First-principles data

crystal & case & theory & remark & result \\
\hline
non-crystalline Ga-Zn oxide of metal composition Ga:Zn = 2:1 & O atom (neighbours Ga at 1.83 Å (which has 3 O), Ga at 1.89 Å (4 O), Zn at 2.13 Å (4 O); 3.15 Å from the defect) at an O vacancy holding one H (charge 0; as H on metal; the missing O was bonded to 3 Ga; nearest metals Ga at 1.7 Å, Ga at 1.9 Å, Ga at 2.2 Å, Zn at 3.1 Å and Ga at 3.1 Å) & DFT (r2SCAN) & a learned potential made the glass; this form is never the stable one in HSE06 & site-projected s spin magnetisation (PAW sphere) 0.004 electrons; α minus β p-electron population in the atom's PAW sphere 0.042 electrons \\
non-crystalline Ga-Zn oxide of metal composition Ga:Zn = 1:1 & Zn atom (neighbours O at 1.88, 1.96 and 2.08 Å; nearest metal Ga at 2.58 Å; 2.09 Å from the defect) at an O vacancy (charge +1; the missing O was bonded to 2 Ga and 1 Zn; nearest metals Ga at 1.5 Å, Ga at 2.0 Å, Zn at 2.1 Å, Ga at 3.3 Å and Ga at 3.4 Å) & HSE06 on r2SCAN geometries & a learned potential made the glass; this form is never the stable one in HSE06 & site-projected s spin magnetisation (PAW sphere) 0.052 electrons; α minus β p-electron population in the atom's PAW sphere 0.062 electrons; d-orbital spin population in the atom's PAW sphere 0.018 electrons \\
amorphous InGaZnO4 (cooled at 3 K/ps) & O atom (neighbours Ga at 1.85 Å (which has 4 O), Ga at 1.96 Å (4 O), In at 2.17 Å (6 O); 2.79 Å from the defect) at an O vacancy (charge +1; the missing O was bonded to 1 Ga and 2 Zn; nearest metals Ga at 1.5 Å, Zn at 2.0 Å, Zn at 2.0 Å, Ga at 2.9 Å and Ga at 3.0 Å) & HSE06 on r2SCAN geometries & a learned potential made the glass; this form is never the stable one in HSE06 & site-projected s spin magnetisation (PAW sphere) 0.004 electrons; α minus β p-electron population in the atom's PAW sphere 0.048 electrons \\
amorphous indium gallium zinc oxide with an atomic ratio of In:Ga:Zn = 1:1:2 & Ga atom (neighbours O at 1.85, 1.85 and 1.86 Å; nearest metal Ga at 3.10 Å; 1.73 Å from the defect) with the most spin in its sphere at an O vacancy (charge +1; the missing O was bonded to 1 In, 1 Ga and 2 Zn; nearest metals Ga at 1.7 Å, Zn at 2.2 Å, In at 2.4 Å, Zn at 2.9 Å and Ga at 3.2 Å) & LAK on r2SCAN geometries & a learned potential made the glass; this form is never the stable one in HSE06 & site-projected s spin magnetisation (PAW sphere) 0.083 electrons; α minus β p-electron population in the atom's PAW sphere 0.100 electrons; d-orbital spin population in the atom's PAW sphere 0.006 electrons \\
amorphous indium gallium zinc oxide with an atomic ratio of In:Ga:Zn = 5:1:3 & In atom (neighbours O at 2.12, 2.12, 2.13, 2.18, 2.39 and 2.50 Å; nearest metal Zn at 3.01 Å; 5.82 Å from the defect) at an O vacancy holding one H (charge 0; as H on metal; the missing O was bonded to 2 In, 1 Ga and 1 Zn; nearest metals Ga at 2.0 Å, In at 2.1 Å, In at 2.2 Å, Zn at 2.4 Å and In at 3.4 Å) & LAK on r2SCAN geometries & a learned potential made the glass; this form is never the stable one in HSE06 & site-projected s spin magnetisation (PAW sphere) 0.001 electrons; α minus β p-electron population in the atom's PAW sphere 0.001 electrons; d-orbital spin population in the atom's PAW sphere 0.000 electrons \\
amorphous In-Ga-Zn oxide (In:Ga:Zn = 2:1:3) & In atom (neighbours O at 2.06, 2.16, 2.16, 2.20 and 2.21 Å; nearest metal Zn at 2.99 Å; 4.58 Å from the defect) at an O vacancy (charge +1; the missing O was bonded to 2 In and 2 Zn; nearest metals Zn at 2.0 Å, In at 2.0 Å, In at 2.4 Å, Zn at 2.8 Å and In at 3.4 Å) & LAK on r2SCAN geometries & a learned potential made the glass; it may ionize in a larger cell; this form is never the stable one in HSE06 & site-projected s spin magnetisation (PAW sphere) 0.002 electrons; α minus β p-electron population in the atom's PAW sphere 0.000 electrons; d-orbital spin population in the atom's PAW sphere 0.000 electrons \\
non-crystalline Ga-Zn oxide of metal composition Ga:Zn = 1:2 & O atom (neighbours Ga at 1.90 Å (which has 3 O), Zn at 1.97 Å (4 O), Zn at 2.02 Å (4 O), Zn at 2.05 Å (4 O); 2.77 Å from the defect) at an O vacancy (charge +1; the missing O was bonded to 1 Ga and 3 Zn; nearest metals Ga at 1.7 Å, Zn at 1.8 Å, Zn at 2.6 Å, Zn at 2.6 Å and Zn at 3.5 Å) & DFT (r2SCAN) & a learned potential made the glass; this form is never the stable one in HSE06 & site-projected s spin magnetisation (PAW sphere) 0.007 electrons; α minus β p-electron population in the atom's PAW sphere 0.060 electrons \\
amorphous In-Ga-Zn oxide (In:Ga:Zn = 1:4:1) & O atom (neighbours Ga at 1.85 Å (which has 3 O), In at 2.14 Å (5 O), In at 2.19 Å (6 O); 3.09 Å from the defect) at an O vacancy (charge +1; the missing O was bonded to 3 Ga; nearest metals Ga at 1.6 Å, Ga at 1.8 Å, Ga at 2.4 Å, Ga at 3.6 Å and Ga at 3.7 Å) & LAK on r2SCAN geometries & a learned potential made the glass; this form is never the stable one in HSE06 & site-projected s spin magnetisation (PAW sphere) 0.005 electrons; α minus β p-electron population in the atom's PAW sphere 0.061 electrons \\